Formula, Case, Functional, Remark, Work function [eV]
CdSiS3, freestanding sheet, DFT (LDA), doubtful, 5.1
SnGeTe4, sheet, WC, -, 5.1
vanadium oxide (VO2), "freestanding sheet, on the lattice of NbO2", DFT (LDA), doubtful, 7.9
AsTaSe4, freestanding sheet, DFT (LDA), doubtful, 5.5
tantalum tin selenide (TaSnSe4), "freestanding sheet, +2% biaxial strain in its plane", AM05, -, 5.4
chromium telluride (CrTe2), "freestanding sheet, +1.6% uniaxial strain along a shortest lattice vector", DFT-PBE, -, 5.1
iron tantalum selenide (FeTaSe4), "freestanding sheet, +3.6% uniaxial strain along a shortest lattice vector, other dimensions held", DFT-r2SCAN, -, 5.1
ordered VSe1.5Te0.5, "freestanding sheet, -2.4% biaxial strain in its plane", DFT-PBE, doubtful, 4.8
nickel oxide (NiO), "freestanding sheet, on the lattice of SnO", DFT (LDA), -, 5.4
TaMoO4, "sheet, -0.75% biaxial strain in its plane", DFT-r2SCAN, -, 7.5
tantalum selenide (TaSe2), freestanding sheet, DFT-r2SCAN, -, 5.5
SnSiSSe3, "sheet, -1.2% biaxial strain in its plane", DFT-PBEsol, doubtful, 5.4
ordered ReTe1.5S0.5, freestanding sheet, DFT-PBEsol, doubtful, 4.2
VHfSe2Te2, freestanding sheet, DFT-PBE, doubtful, 4.8
zirconium tin selenide (ZrSnSe4), "freestanding sheet, -0.8% biaxial strain in its plane", DFT-PBEsol, -, 5.8
CrSbS3, "sheet, +2.4% biaxial strain in its plane", DFT-PBEsol, doubtful, 5.0
ordered ReS1.5Se0.5, freestanding sheet, DFT-PBEsol, doubtful, 4.6
WSSe, freestanding sheet, DFT-PBEsol, doubtful, 4.8
tungsten telluride (WTe2), freestanding sheet, DFT-PBE, -, 4.4
GeScSbTe4, freestanding sheet, DFT-PBEsol, doubtful, 5.0
VSSe, "freestanding sheet, +1% biaxial strain in its plane", rSCAN, doubtful, 5.4
ordered Hf0.5Ti0.5STe0.25Se0.75, "freestanding sheet, +1.5% uniaxial strain along a shortest lattice vector", DFT-PBEsol, doubtful, 5.4
VHfS2Se2, "sheet, +1% uniaxial strain along a shortest lattice vector", DFT-PBE, doubtful, 5.5
titanium selenide (TiSe2), freestanding sheet, DFT-PBE, -, 5.3
Hf3TaS6Se2, "sheet, +3% biaxial strain in its plane", DFT-PBE, -, 5.3
ordered MnSe0.75Te0.25, freestanding sheet, DFT-PBEsol, doubtful, 4.2
TiSeTe, freestanding sheet, HSEsol, doubtful: this k-mesh is coarse for a metal, 4.8
SnHfS2Se2, freestanding sheet, vdW-DF-C09, -, 6.1
TaAsCl, "freestanding sheet, +3.2% uniaxial strain along a shortest lattice vector", DFT-PBEsol, "doubtful: the cells may differ in a second way, such as a distortion that only some of them made, so their differences needn't come from the stated change", 5.2
TiSSe, freestanding sheet, RPBE, doubtful, 5.3
C, "freestanding sheet, -3% biaxial strain in its plane", DFT-PBEsol, doubtful, 4.0
ordered W0.5Mo0.5Te2, freestanding sheet, DFT-r2SCAN, -, 4.6